DFT results

tetragonal scandium aluminum telluride (ScAlTe) in No. 129
functional: r2SCAN
compression modulus: 60 GPa